First-principles data

- Pca2_1 HfO2 (010) slab in vacuum (6 cation layers), polar axis ∥ c, adsorbate-free: r2SCAN+rVV10 (remark: not checked against measurements) layer-averaged cation Bader charge (cation layer 1 from the surface, mean of top and bottom) 2.57 e, layer-averaged cation Bader charge (cation layer 2 from the surface, mean of top and bottom) 2.65 e, layer-averaged cation Bader charge (cation layer 3 from the surface, mean of top and bottom) 2.66 e
- unsupported (001) thin film of I41/amd anatase TiO2 with a thickness of 6 metal-atom layers, 2×2 cell, with 1 × (O replaced by 2 Cl) on each face per 57 Å² cell: r2SCAN+rVV10 (remark: not checked against measurements) layer-averaged cation Bader charge (cation layer 1 from the surface, mean of top and bottom) 2.27 e, layer-averaged cation Bader charge (cation layer 2 from the surface, mean of top and bottom) 2.36 e, layer-averaged cation Bader charge (cation layer 3 from the surface, mean of top and bottom) 2.36 e
- Pca2_1 Hf0.5Zr0.5O2 (101) slab in vacuum (8 cation layers), polar axis: c, ordering: alternate Hf and Zr planes, adsorbate loading per face: 1 H2O per 37 Å²: r2SCAN+rVV10 (remark: not checked against measurements; it may have no barrier to the lower form; only metastable) average cation Bader charge in cation layer 1 (counted from the positive polar surface) 2.63 e, average cation Bader charge in cation layer 2 (counted from the positive polar surface) 2.66 e, average cation Bader charge in cation layer 3 (counted from the positive polar surface) 2.67 e, average cation Bader charge in cation layer 4 (counted from the positive polar surface) 2.67 e, average cation Bader charge in cation layer 5 (counted from the positive polar surface) 2.67 e, average cation Bader charge in cation layer 6 (counted from the positive polar surface) 2.68 e
- free-standing wz-GaN(11-20) (bulk space group P6_3mc, thickness of 10 cation layers), each surface carrying 3 added HF per 29 Å²: r2SCAN+rVV10 (remark: not checked against measurements; some molecules are loosely bound and turn easily; sensitive to the arrangement of H) layer-averaged cation Bader charge (cation layer 1, numbered from the side with the higher vacuum level) 1.78 e, layer-averaged cation Bader charge (cation layer 2, numbered from the side with the higher vacuum level) 1.64 e, layer-averaged cation Bader charge (cation layer 3, numbered from the side with the higher vacuum level) 1.62 e, layer-averaged cation Bader charge (cation layer 4, numbered from the side with the higher vacuum level) 1.62 e, layer-averaged cation Bader charge (cation layer 5, numbered from the side with the higher vacuum level) 1.62 e, layer-averaged cation Bader charge (cation layer 6, numbered from the side with the higher vacuum level) 1.62 e
- freestanding (101)-oriented tetragonal ZrO2 (P42/nmc) thin film with a thickness of 5 cation layers, bare surfaces, 1 × 2 lateral supercell, indices for lattice parameters 3.6, 3.6 and 5.2 Å: r2SCAN+rVV10 (remark: not checked against measurements) layer-averaged cation Bader charge (cation layer 1 from the surface, mean of top and bottom) 2.66 e, layer-averaged cation Bader charge (cation layer 2 from the surface, mean of top and bottom) 2.69 e, layer-averaged cation Bader charge (cation layer 3 from the surface, mean of top and bottom) 2.69 e
- free-standing wz-AlN(10-10) (bulk space group P6_3mc, thickness of 6 cation layers), bare surfaces: r2SCAN+rVV10 (remark: not checked against measurements) layer-averaged cation Bader charge (cation layer 1 from the surface, mean of top and bottom) 2.38 e, layer-averaged cation Bader charge (cation layer 2 from the surface, mean of top and bottom) 2.41 e, layer-averaged cation Bader charge (cation layer 3 from the surface, mean of top and bottom) 2.42 e
- c-CeO2(110) (fluorite, Fm-3m, free-standing slab, 8 cation layers), bare surfaces: r2SCAN+rVV10 (remark: not checked against measurements) layer-averaged cation Bader charge (cation layer 1 from the surface, mean of top and bottom) 2.31 e, layer-averaged cation Bader charge (cation layer 2 from the surface, mean of top and bottom) 2.38 e, layer-averaged cation Bader charge (cation layer 3 from the surface, mean of top and bottom) 2.38 e, layer-averaged cation Bader charge (cation layer 4 from the surface, mean of top and bottom) 2.38 e
- freestanding rutile-type SnO2 (P42/mnm) nanosheet with (100) faces and a thickness of 6 cation layers, biaxial strain ε = -2%, bare surfaces: r2SCAN+rVV10 (remark: not checked against measurements) layer-averaged cation Bader charge (cation layer 1 from the surface, mean of top and bottom) 2.46 e, layer-averaged cation Bader charge (cation layer 2 from the surface, mean of top and bottom) 2.60 e, layer-averaged cation Bader charge (cation layer 3 from the surface, mean of top and bottom) 2.60 e
- free-standing (01-11) film of 6 cation layers cut from hexagonal (P-3m1) La2O3, planes indexed in a 3.9 × 3.9 × 6.1 Å lattice, (2×1) surface mesh, loading of 5 H2O/55 Å² on each face: r2SCAN+rVV10 (remark: not checked against measurements) layer-averaged cation Bader charge (cation layer 1 from the surface, mean of top and bottom) 2.15 e, layer-averaged cation Bader charge (cation layer 2 from the surface, mean of top and bottom) 2.09 e, layer-averaged cation Bader charge (cation layer 3 from the surface, mean of top and bottom) 2.08 e